Relaxed structures from a DFT study of these cases:
- an O vacancy with 2 N in place of 2 O beside it near the interface of orthorhombic Hf0.5Zr0.5O2(100) on amorphous SiO2
- an O vacancy near the interface of orthorhombic Hf0.5Zr0.5O2(100) on amorphous SiO2

They can include metastable forms and reference structures, such as a clean host or a free molecule. Learned potentials proposed many of the starting structures, and made any amorphous part.

A periodic cell (Hf25N2O171Si37Zr25, charge +1, net moment 1 μB), relaxed in r2SCAN:
260
Lattice="11.3069 0 0 0.0483 11.343 0 0 0 25.8547" pbc="T T T"
O 9.691 7.978 0.007
O 11.207 10.26 0.036
O 6.75 1.045 0.15
O 2.873 5.995 0.162
O 4.945 7.64 0.221
O 7.267 8.822 0.242
O 9.322 1.859 0.272
O 0.344 6.763 0.317
O 4.883 4.091 0.405
O 2.467 10.915 0.389
Zr 2.443 1.838 0.948
Zr 9.12 4.105 0.947
Hf 1.096 4.958 0.941
Hf 3.568 9.288 1.066
Zr 11.308 8.593 1.187
Zr 4.656 5.824 1.28
Zr 6.854 10.677 1.273
Hf 10.484 0.598 1.441
Hf 5.934 2.759 1.359
Hf 8.24 7.391 1.403
O 8.821 10.722 1.739
O 4.273 1.575 1.773
O 10.925 3.679 1.836
O 6.603 6.185 1.857
O 1.875 8.43 1.886
O 7.712 3.307 2.433
O 2.051 3.412 2.423
O 5.338 10.081 2.411
O 0.959 1.089 2.48
O 8.906 5.603 2.593
O 9.928 7.917 2.563
O 6.511 1.013 2.742
O 3.239 5.586 2.671
O 4.179 7.919 2.669
O 11.064 10.226 2.691
O 0.722 6.115 2.945
O 5.314 4.008 3.007
O 7.5 8.669 2.965
O 3.03 10.714 3.048
O 9.81 1.601 3.12
Zr 4.624 0.498 3.62
Zr 0.286 2.851 3.618
Zr 7.076 5.107 3.649
Zr 2.44 7.327 3.621
Zr 9.293 9.689 3.726
Hf 7.978 1.8 4.026
Hf 3.452 4.079 4.014
Hf 10.325 6.296 4.02
Hf 5.669 8.589 3.968
Hf 1.277 10.884 3.997
O 3.511 1.982 4.461
O 10.341 4.23 4.524
O 5.845 6.524 4.476
O 1.268 8.795 4.508
O 8.108 11.088 4.527
O 5.086 10.335 5.041
O 0.532 1.289 5.084
O 7.327 3.55 5.07
O 2.788 5.817 5.133
O 9.598 8.09 5.069
O 1.684 3.572 5.188
O 8.487 5.829 5.243
O 6.209 1.287 5.33
O 3.977 8.082 5.284
O 10.733 10.389 5.278
O 4.712 4.246 5.721
O 0.201 6.517 5.727
O 6.991 8.801 5.685
O 2.48 11.071 5.747
O 9.192 2.001 5.784
Zr 2.344 1.815 6.273
Zr 9.131 4.087 6.301
Zr 4.612 6.35 6.286
Zr 0.11 8.635 6.281
Zr 6.872 10.877 6.294
Hf 10.401 0.617 6.636
Hf 5.905 2.872 6.648
Hf 1.412 5.146 6.646
Hf 8.155 7.426 6.61
Hf 3.661 9.673 6.637
O 6.463 6.241 7.134
O 1.96 8.502 7.129
O 4.184 1.723 7.173
O 10.976 3.987 7.194
O 8.712 10.82 7.176
O 0.862 1.144 7.715
O 7.674 3.441 7.734
O 3.193 5.654 7.702
O 9.924 7.965 7.667
O 5.422 10.225 7.669
O 2.08 3.382 7.79
O 11.101 10.223 7.832
O 8.835 5.692 7.898
O 4.292 7.982 7.916
O 6.565 1.157 7.981
O 5.335 3.949 8.416
O 0.794 6.256 8.374
O 7.519 8.544 8.36
O 3.061 10.795 8.408
O 9.782 1.758 8.469
Zr 0.224 2.875 8.879
Zr 6.98 5.268 8.947
Zr 2.515 7.449 8.914
Zr 9.261 9.714 8.868
Zr 4.758 0.625 8.954
Hf 3.514 4.061 9.241
Hf 10.258 6.451 9.25
Hf 7.917 1.984 9.335
Hf 5.704 8.679 9.337
Hf 1.234 10.881 9.258
O 1.249 8.804 9.674
O 5.675 6.585 9.754
O 3.591 1.976 9.952
O 10.518 4.403 9.985
O 8.347 11.325 9.986
O 1.696 3.529 10.239
O 2.781 5.799 10.248
O 9.601 8.164 10.258
O 10.709 10.362 10.315
O 5.162 10.465 10.276
O 0.496 1.28 10.407
O 7.316 3.751 10.434
O 8.458 5.992 10.462
O 6.235 1.467 10.639
O 3.906 8.196 10.674
O 7.007 8.957 10.978
O 4.626 4.245 11.107
O 0.06 6.607 11.099
O 9.154 2.301 11.19
O 2.227 10.862 11.163
Hf 9.89 0.472 11.471
Zr 2.265 1.716 11.544
Hf 1.216 4.965 11.531
Zr 0.143 8.7 11.483
Zr 9.107 4.355 11.592
Zr 4.376 6.367 11.574
Zr 6.734 10.955 11.697
Hf 8.219 7.61 11.897
Hf 6.024 3.079 12.067
O 6.349 6.334 12.206
Hf 3.314 9.602 12.349
O 1.798 8.364 12.392
O 8.491 11.018 12.556
N 1.715 3.207 12.777
O 10.804 4.328 12.75
O 2.581 5.852 12.862
O 9.821 8.455 12.881
O 3.503 0.908 12.973
N 10.928 10.718 12.991
O 8.785 5.947 13.07
O 5.219 10.346 13.142
O 6.102 1.279 13.152
O 7.614 3.829 13.234
O 4.544 7.542 13.373
O 7.221 8.257 13.592
O 4.905 3.6 13.694
Si 6.089 7.15 13.653
Si 4.824 0.48 13.779
Si 0.539 3.661 13.86
Si 10.234 9.551 14.047
Si 7.901 5.165 14.194
O 2.747 9.834 14.281
Si 2.303 5.945 14.492
O 11.084 2.497 14.652
O 1.02 4.962 14.743
O 6.544 5.948 14.702
O 0.206 8.925 14.795
Si 4.088 3.805 15.006
O 2.17 7.364 15.19
Si 1.78 8.934 15.192
O 9.09 9.725 15.183
O 3.566 5.269 15.284
O 4.718 0.652 15.428
O 2.999 2.62 15.409
O 8.816 4.976 15.511
O 0.359 0.287 16.005
Si 11.037 1.766 16.083
Si 3.985 1.747 16.349
O 5.008 3.247 16.418
O 9.48 7.417 16.433
O 9.473 1.619 16.481
Si 9.149 9.003 16.642
O 1.716 9.505 16.735
Si 9.429 5.839 16.758
O 0.502 2.699 17.171
O 7.442 3.078 17.231
O 10.828 5.137 17.158
Si 0.509 10.49 17.177
O 7.723 9.162 17.445
O 10.386 9.727 17.424
Si 6.04 3.659 17.709
Si 8.678 2.179 17.763
O 3.591 1.423 17.858
Si 11.08 3.827 18.085
O 6.064 5.216 18.111
O 8.581 5.621 18.099
O 0.846 11.33 18.527
O 8.063 0.955 18.602
O 9.703 3.112 18.609
O 5.469 2.784 18.915
Si 7.015 8.948 18.911
Si 7.305 5.86 19.015
O 5.395 9.06 19.165
Si 4.2 1.875 19.334
O 0.669 4.246 19.343
O 7.276 7.42 19.349
O 1.196 6.865 19.665
Si 8.403 0.109 19.94
O 7.7 10.025 19.903
Si 0.265 10.93 19.986
O 4.727 0.583 20.108
O 0.475 9.346 20.064
O 10.019 11.252 20.071
O 3.242 2.683 20.357
O 7.42 5.045 20.395
Si 1.128 5.399 20.359
O 3.012 8.707 20.371
Si 1.478 8.203 20.546
Si 4.613 8.788 20.585
O 2.618 5.119 20.896
O 0.936 0.402 21.161
O 7.952 0.986 21.193
O 5.059 4.325 21.175
O 5.132 7.449 21.337
Si 3.535 3.918 21.418
Si 4.672 0.18 21.693
Si 6.549 4.619 21.691
O 0.169 5.47 21.667
O 4.987 9.945 21.662
O 1.034 7.904 22.078
O 3.243 0.484 22.315
O 7.187 3.278 22.296
Si 7.227 1.678 22.424
O 5.748 1.036 22.538
Si 1.669 0.651 22.562
O 6.465 5.787 22.806
Si 0.435 6.585 22.826
Si 5.429 7.036 22.88
O 3.34 3.67 23.007
O 1.359 2.128 23.152
O 4.068 6.673 23.653
O 10.385 6.743 23.681
O 6.145 8.232 23.729
O 1.268 10.908 23.685
O 8.094 1.391 23.765
O 1.601 6.194 23.86
Si 2.485 2.842 24.12
Si 2.808 6.936 24.669
O 3.3 1.725 24.941
O 2.647 8.465 25.17
Si 5.88 8.671 25.247
Si 7.944 1.884 25.274
Si 10.191 6.43 25.274
Si 1.164 11.089 25.272
O 1.868 3.58 25.477
O 10.688 4.78 25.523
O 7.45 3.386 25.641
O 5.212 10.095 25.639
O 0.612 1.214 25.797
O 8.644 5.886 25.826

A periodic cell (Hf25N2O171Si37Zr25, charge +1, net moment 1 μB), relaxed in r2SCAN:
260
Lattice="11.3069 0 0 0.0483 11.343 0 0 0 25.8547" pbc="T T T"
O 11.175 10.288 0.041
O 6.724 1.074 0.158
O 2.859 6.016 0.154
O 4.937 7.666 0.227
O 9.299 1.883 0.284
O 0.332 6.784 0.305
O 7.258 8.853 0.255
O 4.868 4.119 0.404
O 2.438 10.928 0.381
Zr 2.422 1.857 0.949
Zr 9.103 4.125 0.939
Hf 1.082 4.976 0.925
Hf 3.547 9.294 1.03
Zr 11.284 8.613 1.179
Zr 4.636 5.848 1.28
Zr 6.826 10.704 1.273
Hf 10.462 0.623 1.443
Hf 5.914 2.784 1.355
Hf 8.224 7.409 1.391
O 8.794 10.753 1.748
O 4.248 1.61 1.788
O 10.908 3.702 1.835
O 6.587 6.206 1.85
O 1.853 8.457 1.874
O 7.687 3.335 2.429
O 2.027 3.434 2.437
O 5.31 10.114 2.411
O 0.93 1.115 2.49
O 8.89 5.625 2.587
O 9.903 7.944 2.554
O 6.488 1.043 2.744
O 3.213 5.612 2.668
O 4.155 7.945 2.655
O 11.041 10.249 2.691
O 0.698 6.148 2.942
O 5.287 4.037 3.01
O 7.476 8.69 2.964
O 9.787 1.631 3.127
O 3 10.756 3.069
Zr 4.595 0.534 3.622
Zr 0.262 2.878 3.618
Zr 7.051 5.136 3.641
Zr 2.416 7.356 3.608
Zr 9.264 9.72 3.715
Hf 7.951 1.83 4.02
Hf 3.424 4.105 4.016
Hf 10.301 6.324 4.01
Hf 5.64 8.62 3.956
Hf 1.246 10.915 3.999
O 3.482 2.01 4.484
O 10.32 4.257 4.524
O 5.815 6.555 4.468
O 1.239 8.822 4.504
O 8.077 11.117 4.526
O 5.055 10.364 5.044
O 0.502 1.322 5.098
O 7.299 3.576 5.065
O 2.752 5.845 5.131
O 9.572 8.117 5.058
O 1.666 3.595 5.223
O 8.459 5.855 5.228
O 6.168 1.319 5.329
O 3.943 8.114 5.269
O 10.699 10.421 5.275
O 4.684 4.279 5.721
O 0.167 6.54 5.732
O 6.958 8.835 5.678
O 9.159 2.027 5.792
O 2.442 11.107 5.765
Zr 2.307 1.844 6.296
Zr 9.109 4.112 6.292
Zr 4.574 6.381 6.274
Zr 0.08 8.665 6.266
Zr 6.847 10.91 6.283
Hf 10.38 0.653 6.639
Hf 5.869 2.905 6.642
Hf 8.121 7.452 6.585
Hf 3.637 9.704 6.623
Hf 1.373 5.173 6.656
O 6.426 6.268 7.119
O 1.933 8.533 7.12
O 4.14 1.768 7.205
O 10.95 3.996 7.19
O 8.688 10.855 7.174
O 0.834 1.176 7.743
O 7.634 3.47 7.723
O 3.16 5.682 7.704
O 9.89 7.993 7.651
O 5.393 10.264 7.67
O 11.08 10.247 7.821
O 2.019 3.42 7.883
O 8.793 5.726 7.866
O 4.27 8.015 7.894
O 6.535 1.179 7.961
O 7.497 8.577 8.342
O 5.278 3.976 8.419
O 0.757 6.291 8.38
O 3.04 10.822 8.412
O 9.767 1.773 8.486
Zr 0.176 2.925 8.935
Zr 6.945 5.291 8.923
Zr 2.492 7.498 8.895
Zr 9.234 9.739 8.85
Zr 4.745 0.649 8.951
Hf 10.207 6.474 9.213
Hf 1.209 10.918 9.24
Hf 7.885 2.004 9.318
Hf 3.47 4.1 9.274
Hf 5.685 8.714 9.318
O 5.649 6.626 9.729
O 1.225 8.847 9.666
O 10.364 4.417 9.873
O 3.531 1.984 10.006
O 8.305 11.334 9.977
O 2.739 5.852 10.239
O 9.596 8.191 10.251
O 10.686 10.41 10.294
O 5.147 10.487 10.273
O 1.639 3.569 10.429
O 7.281 3.775 10.398
O 8.411 6.03 10.433
O 0.483 1.324 10.462
O 6.18 1.49 10.59
O 3.881 8.245 10.642
O 6.991 8.953 10.963
O 4.608 4.319 11.08
O 11.332 6.61 11.093
O 9.057 2.283 11.182
O 2.217 10.926 11.153
Hf 9.844 0.477 11.476
Zr 9.031 4.352 11.532
Zr 4.408 6.438 11.527
Zr 0.119 8.765 11.472
Zr 2.265 1.69 11.554
Hf 1.244 5.148 11.604
Zr 6.719 10.963 11.676
Hf 8.219 7.62 11.89
Hf 5.966 3.063 12.069
O 6.366 6.375 12.188
O 1.777 8.434 12.366
Hf 3.325 9.653 12.386
O 10.876 4.027 12.469
O 8.485 10.97 12.539
O 2.627 6.002 12.814
O 9.847 8.409 12.888
O 3.505 0.822 12.965
O 8.818 5.877 13.042
N 10.916 10.677 12.97
O 6.134 1.246 13.091
N 1.931 3.271 13.127
O 7.519 3.843 13.218
O 5.245 10.342 13.151
O 4.568 7.622 13.325
O 4.641 3.317 13.531
Si 6.097 7.193 13.638
O 7.259 8.271 13.583
Si 4.871 0.483 13.811
Si 0.436 3.72 13.817
Si 10.259 9.503 14.058
Si 7.864 5.163 14.186
Si 3.232 3.445 14.273
O 0.702 5.273 14.347
O 2.763 9.816 14.306
Si 2.207 5.994 14.429
O 11.038 2.577 14.666
O 6.528 5.985 14.67
O 0.245 8.88 14.787
O 3.183 4.886 15.052
O 2.249 7.354 15.242
Si 1.804 8.927 15.236
O 9.113 9.684 15.18
O 4.839 0.696 15.423
O 2.926 2.356 15.445
O 8.774 4.971 15.503
O 0.341 0.283 15.956
Si 11.063 1.78 16.084
Si 4.146 1.852 16.376
O 9.492 7.386 16.44
O 9.512 1.641 16.502
O 5.105 3.16 16.565
Si 9.156 8.972 16.65
Si 9.426 5.803 16.76
O 1.705 9.525 16.758
O 0.57 2.703 17.14
O 10.84 5.081 17.089
Si 0.487 10.519 17.168
O 7.534 3.081 17.374
O 7.735 9.136 17.447
O 10.388 9.716 17.416
Si 8.756 2.159 17.831
Si 6.069 3.572 17.799
O 3.685 1.409 17.874
Si 11.143 3.814 18.073
O 8.638 5.585 18.133
O 6.108 5.146 18.206
O 0.707 0.063 18.501
O 8.209 0.881 18.633
O 9.82 3.065 18.665
Si 7.053 8.908 18.927
O 5.592 2.706 19.078
Si 7.35 5.811 19.052
O 5.44 9.034 19.196
O 0.749 4.279 19.299
O 7.323 7.382 19.347
Si 4.261 1.832 19.354
O 1.274 6.87 19.661
O 7.754 9.972 19.922
Si 8.46 0.05 19.992
O 0.605 9.371 19.983
Si 0.307 10.941 19.989
O 4.682 0.502 20.144
O 10.061 11.165 20.238
Si 1.184 5.404 20.349
O 3.311 2.659 20.394
O 3.082 8.682 20.436
O 7.506 5.054 20.466
Si 1.539 8.21 20.54
Si 4.683 8.767 20.626
O 2.652 5.103 20.925
O 1.029 0.416 21.131
O 7.95 0.948 21.21
O 5.101 4.366 21.208
Si 3.589 3.909 21.427
O 5.206 7.419 21.36
O 0.191 5.486 21.636
Si 4.686 0.14 21.728
Si 6.597 4.614 21.726
O 5.057 9.912 21.716
O 1.008 7.936 22.054
O 7.211 3.258 22.323
O 3.273 0.408 22.407
Si 7.232 1.658 22.432
Si 1.7 0.645 22.565
O 5.749 1.034 22.554
Si 0.433 6.603 22.797
O 6.506 5.762 22.87
Si 5.472 7.01 22.905
O 3.388 3.672 23.027
O 1.402 2.129 23.149
O 4.091 6.676 23.664
O 10.386 6.747 23.663
O 1.217 10.927 23.683
O 8.094 1.37 23.782
O 1.604 6.22 23.833
O 6.177 8.217 23.752
Si 2.514 2.854 24.121
Si 2.812 6.944 24.648
O 3.312 1.745 24.973
O 2.649 8.476 25.151
Si 5.88 8.688 25.247
Si 7.926 1.9 25.274
Si 10.182 6.446 25.257
Si 1.13 11.114 25.267
O 1.866 3.595 25.474
O 10.677 4.795 25.517
O 7.435 3.406 25.634
O 5.203 10.113 25.63
O 0.591 1.239 25.802
O 8.634 5.905 25.817
O 9.678 7.995 25.846

A periodic cell (Hf25N2O171Si37Zr25, charge +1, net moment 1 μB), relaxed in r2SCAN:
260
Lattice="11.3069 0 0 0.0483 11.343 0 0 0 25.8547" pbc="T T T"
O 9.653 7.932 0.006
O 11.169 10.218 0.045
O 6.712 0.993 0.182
O 2.834 5.955 0.166
O 4.916 7.604 0.231
O 9.284 1.802 0.285
O 0.305 6.715 0.32
O 7.234 8.782 0.255
O 4.845 4.037 0.419
O 2.423 10.868 0.386
Zr 2.41 1.781 0.946
Zr 9.092 4.047 0.935
Hf 1.061 4.904 0.935
Hf 3.526 9.241 1.062
Zr 11.268 8.544 1.185
Zr 4.619 5.781 1.273
Zr 6.817 10.623 1.295
Hf 10.449 0.545 1.446
Hf 5.895 2.702 1.368
Hf 8.204 7.334 1.392
O 4.237 1.515 1.792
O 10.896 3.609 1.828
O 8.786 10.67 1.758
O 6.571 6.125 1.853
O 1.831 8.384 1.89
O 7.68 3.245 2.436
O 2.016 3.346 2.437
O 5.298 10.026 2.431
O 0.922 1.02 2.486
O 8.88 5.537 2.569
O 9.889 7.857 2.556
O 3.211 5.522 2.665
O 4.139 7.859 2.656
O 11.018 10.168 2.717
O 6.477 0.949 2.772
O 0.69 6.05 2.932
O 5.282 3.936 3.022
O 7.464 8.62 2.965
O 9.775 1.543 3.132
O 2.988 10.654 3.066
Zr 4.579 0.441 3.632
Zr 0.252 2.776 3.617
Zr 7.047 5.038 3.633
Zr 2.401 7.269 3.61
Zr 9.252 9.625 3.73
Hf 7.945 1.736 4.036
Hf 3.416 4.006 4.004
Hf 10.29 6.23 3.996
Hf 5.624 8.532 3.96
Hf 1.234 10.817 4.013
O 3.474 1.913 4.479
O 10.309 4.161 4.513
O 5.806 6.465 4.456
O 1.219 8.726 4.512
O 8.092 11.026 4.567
O 9.562 8.018 5.048
O 0.49 1.217 5.089
O 7.289 3.478 5.073
O 2.748 5.744 5.115
O 5.049 10.277 5.066
O 1.656 3.492 5.207
O 8.451 5.755 5.192
O 3.922 8.023 5.258
O 6.181 1.216 5.361
O 10.698 10.31 5.353
O 4.671 4.169 5.718
O 0.167 6.453 5.709
O 6.95 8.749 5.67
O 9.156 1.921 5.808
O 2.446 11.011 5.759
Zr 2.286 1.742 6.292
Zr 9.096 4.006 6.277
Zr 4.582 6.277 6.251
Zr 0.066 8.553 6.296
Zr 6.852 10.814 6.307
Hf 1.373 5.072 6.62
Hf 8.123 7.353 6.555
Hf 3.637 9.617 6.618
Hf 10.351 0.546 6.699
Hf 5.85 2.802 6.66
O 6.426 6.155 7.088
O 1.922 8.482 7.134
O 4.141 1.631 7.191
O 10.942 3.916 7.163
O 8.654 10.755 7.271
O 9.879 7.883 7.629
O 0.829 1.06 7.701
O 7.622 3.353 7.74
O 3.153 5.594 7.68
O 5.399 10.159 7.712
O 8.771 5.608 7.799
O 4.294 7.905 7.839
O 2.007 3.337 7.862
O 6.518 1.079 8.031
O 11.008 10.164 7.991
O 0.767 6.202 8.322
O 7.513 8.463 8.288
O 5.249 3.896 8.41
O 3.053 10.704 8.431
O 9.742 1.672 8.511
Zr 0.178 2.849 8.921
Zr 6.945 5.156 8.893
Zr 2.523 7.377 8.86
Zr 4.704 0.582 8.977
Zr 9.173 9.633 8.97
Hf 10.217 6.29 9.116
Hf 5.7 8.62 9.245
Hf 3.429 4.019 9.273
Hf 1.228 10.784 9.291
Hf 7.878 1.929 9.384
O 5.703 6.553 9.67
O 1.283 8.724 9.708
O 10.219 4.244 9.786
O 3.507 1.963 9.874
O 2.745 5.782 10.242
O 9.665 8.018 10.167
O 8.393 11.275 10.186
O 0.515 1.207 10.268
O 7.23 3.67 10.441
O 8.392 5.923 10.378
O 5.178 10.365 10.381
O 1.592 3.5 10.472
O 3.923 8.149 10.512
O 6.142 1.347 10.632
O 10.823 10.224 10.629
O 7.228 9.031 10.743
O 11.326 6.4 10.957
O 4.598 4.242 11.08
O 2.463 10.987 11.147
O 9.014 2.188 11.237
Hf 10.133 0.571 11.518
Zr 8.998 4.271 11.541
Zr 4.455 6.367 11.463
Zr 0.191 8.377 11.473
Zr 2.32 1.708 11.579
Zr 6.731 10.928 11.597
Hf 8.258 7.553 11.726
Hf 1.32 5.114 11.828
O 6.403 6.511 12.129
Hf 3.477 9.558 12.231
Hf 5.803 3.048 12.256
O 1.909 8.35 12.3
O 10.853 3.88 12.419
N 0.375 1.307 12.722
O 4.044 1.485 12.733
O 2.952 5.969 12.808
O 9.806 8.449 12.756
O 8.83 5.917 12.994
O 9.358 10.943 13.049
N 1.985 3.389 13.128
O 5.198 10.53 13.092
O 6.487 1.236 13.2
O 7.41 3.972 13.24
O 4.625 7.863 13.166
O 7.255 8.564 13.297
Si 0.381 2.892 13.414
Si 6.144 7.442 13.509
O 0.661 5.978 13.596
Si 5.049 0.671 13.776
O 4.67 3.771 13.752
Si 9.872 9.641 13.894
O 2.733 10.148 14.017
Si 7.836 5.301 14.162
Si 2.092 6.31 14.235
O 0.169 9.553 14.189
Si 3.153 3.747 14.358
O 6.606 6.313 14.606
O 11.06 2.83 14.861
Si 1.67 9.289 14.864
O 2.142 7.732 14.953
O 2.749 5.132 15.142
O 8.971 9.511 15.207
O 4.838 0.889 15.366
O 2.908 2.556 15.455
O 8.677 5.067 15.516
O 0.189 0.419 15.948
Si 10.981 1.917 16.18
Si 4.124 2.016 16.355
O 1.546 9.67 16.443
O 9.616 7.374 16.503
O 9.417 1.803 16.552
O 5.056 3.332 16.61
Si 9.141 8.911 16.702
Si 9.395 5.799 16.79
O 10.766 5.015 17.126
Si 0.408 10.607 17.088
O 0.516 2.66 17.336
O 7.475 3.231 17.438
O 10.332 9.785 17.376
O 7.729 9.025 17.515
O 3.677 1.486 17.83
Si 8.659 2.267 17.897
Si 6.005 3.699 17.865
Si 11.077 3.816 18.186
O 8.582 5.673 18.161
O 6.048 5.261 18.312
O 0.82 11.335 18.472
O 8.068 0.966 18.633
O 9.728 3.114 18.787
Si 7.034 8.893 18.999
O 5.541 2.772 19.102
Si 7.336 5.859 19.142
O 5.41 8.984 19.201
Si 4.222 1.867 19.334
O 0.711 4.296 19.372
O 7.347 7.412 19.543
O 1.258 6.879 19.698
O 7.693 10.038 19.925
Si 0.274 10.929 19.946
Si 8.41 0.111 19.959
O 0.498 9.347 20.02
O 4.643 0.517 20.094
O 10.027 11.233 20.067
O 3.269 2.669 20.394
Si 1.176 5.421 20.398
O 3.02 8.736 20.436
O 7.503 5.015 20.504
Si 1.488 8.226 20.571
Si 4.626 8.759 20.625
O 2.645 5.114 20.965
O 0.959 0.384 21.128
O 7.985 0.983 21.225
O 5.085 4.339 21.256
Si 3.564 3.897 21.449
O 5.105 7.404 21.376
Si 4.654 0.145 21.678
O 0.168 5.493 21.668
O 5.039 9.92 21.681
Si 6.582 4.597 21.765
O 0.99 7.939 22.094
O 3.236 0.397 22.355
Si 7.214 1.649 22.441
O 7.198 3.253 22.389
O 5.722 1.038 22.498
Si 1.663 0.607 22.55
Si 0.409 6.603 22.828
O 6.486 5.774 22.875
Si 5.42 6.995 22.91
O 3.35 3.631 23.04
O 1.363 2.083 23.151
O 4.062 6.622 23.688
O 10.356 6.722 23.684
O 6.114 8.216 23.744
O 1.214 10.876 23.676
O 8.047 1.302 23.793
O 1.574 6.194 23.856
Si 2.481 2.796 24.125
Si 2.788 6.899 24.674
O 3.284 1.677 24.961
O 2.624 8.429 25.179
Si 7.903 1.822 25.289
Si 10.157 6.384 25.268
Si 5.847 8.639 25.258
Si 1.121 11.05 25.263
O 1.847 3.529 25.483
O 10.658 4.732 25.518
O 7.413 3.328 25.648
O 5.178 10.06 25.665
O 0.573 1.172 25.802
O 8.612 5.835 25.814
